Calculated properties

formula; symmetry; method; formation energy [eV per atom]
Ag3In3GaSb; Pm; PET-MAD-S 1.6 (machine-learned potential); 0.05
Sc5InN6; C2/m; SevenNet-l3i5 (machine-learned potential); -1.57
PbAu2ZrSe4; Imm2; GGA-PBE; -0.39
Zr3WSeTe7; Pm, #6; r2SCAN+rVV10; -0.75